Calculated properties

When a two-dimensional crystal of HfSeO (+1% equibiaxial in-plane strain) is calculated with HSE06@PBE, the computed Eg (direct) is 2.778 eV.

We ran HSE06@PBE on trigonal Tl₂LiInCl₆ (P3̄m1) and found that its computed Eg (direct) is 4.891 eV.